DFT results

[r2SCAN+D3(BJ)] ordered Hf0.5Zr0.5Se1.5Te0.5 (space group P3m1, #156), (0001) in-plane biaxial strain of -0.5%: volume = 26.4 Å³/atom
[MACE-MPA-0 (machine-learned potential)] TiSnS (space group P3m1, #156): lowest optical phonon at the zone centre (negative if imaginary) = 43.66 cm⁻¹
[PBE0@PBE] MoSeTe (space group P3m1), +1.5% biaxial strain in the (0001) plane, other dimensions held: computed smallest direct gap = 1.739 eV
[SevenNet-0 (machine-learned potential)] Au2In6Sn (space group P-3m1, #164): volume = 27.1 Å³/atom
[PBE+U] NaCoVO4 (space group Cmcm, #63): magnetic moment = 0.00 μB/atom
[PBE0@PBE] Zn2PI, nanosheet (remark: doubtful): ionization potential = 4.81 eV
[PBEsol] ordered Si0.5Sn0.5 (space group P63mc, #186) (remark: doubtful: the gap is so narrow that the bands may be crossed or inverted): computed smallest direct gap = 0.049 eV
[MACE-MPA-0 (machine-learned potential)] MoNi (space group P4/mmm, #123), (001) in-plane biaxial strain of -0.8%: lowest optical phonon at the zone centre (negative if imaginary) = 100.6 cm⁻¹